DFT results

[PBEsol] Cd7STe6 (space group I-4m2, no. 119), on the lattice of Hg7STe6: me* = 0.05 m₀
[PBEsol] In2Si2O7 (space group C2/m), -0.8% uniaxial strain along [001]: me* = 0.35 m₀
[r²SCAN+D3(BJ)] C4H10 (space group P21/c, no. 14) (remark: doubtful): me* = 1.91 m₀
[PBEsol] Sr2SnO4 (space group P21/c), +1.6% uniaxial strain along [010], other dimensions held: me* = 0.38 m₀
[TASK] PbH3Cl (space group Cmc21): me* = 0.64 m₀
[GLLB-SC] xenon (Xe) (space group P63/mmc, no. 194), at 4 GPa: me* = 0.32 m₀
[LDA] AgZnGaS3 (space group Cm), +2% biaxial strain in the (001) plane: me* = 0.12 m₀
[PBEsol] Ba3Ga2O6 (space group I4/mmm): me* = 0.34 m₀
[vdW-DF-cx] CdAlSbSe (space group R3m): me* = 0.08 m₀
[HSE06+D3] C2CdN2 (space group P42/mnm, no. 136): me* = 0.87 m₀
[r2SCAN] MgAg2GeSe4 (space group P1, no. 1): me* = 0.11 m₀
[rev-vdW-DF2] SnPt2O6 (space group C2/m), +4.5% shear strain between [001] and [010] (remark: doubtful): me* = 1.18 m₀
[PBEsol] MgZn6Te7 (space group R3m, no. 160), +2.25% biaxial strain in the (11-20) plane: me* = 0.08 m₀
[vdW-DF-C09] ordered Sn0.5Ge0.5O2 (space group Cmmm, no. 65), -1.2% biaxial strain in the (100) plane: me* = 0.19 m₀
[r2SCAN] Sr3PbS4 (space group P4/mmm, no. 123), on the lattice of Sr3CaS4: me* = 0.23 m₀
[vdW-DF-cx] AlGaS2Se (space group Cmc21), +0.8% biaxial strain in the (010) plane: me* = 0.42 m₀
[GLLB-SC] MgGeAs2 (space group I-42d), +2.4% biaxial strain in the (100) plane: me* = 0.10 m₀
[HSE06+D3(BJ)] C6H9N3S2 (space group P21, no. 4), -1.2% biaxial strain in the (001) plane: me* = 2.41 m₀
[LDA] ordered Mg0.5Cd0.5Cl (space group C2/m, no. 12) (remark: doubtful): me* = 0.18 m₀
[MGGAC] AuBi3O6 (space group P2/m, no. 10): me* = 1.08 m₀
[r2SCAN] K2NiF4-type dicalcium germanate (space group I4/mmm, no. 139), +0.75% biaxial strain in the (100) plane: me* = 0.43 m₀
[r2SCAN] Y6ScInN8 (space group P2/m, no. 10), -1.6% uniaxial strain along [100]: me* = 0.28 m₀
[PBEsol] Cd5BeSSe5 (space group P3m1, no. 156): me* = 0.08 m₀
[PBEsol] Mg3Al2SiO8 (space group Cm, no. 8), -0.5% biaxial strain in the (010) plane: me* = 0.36 m₀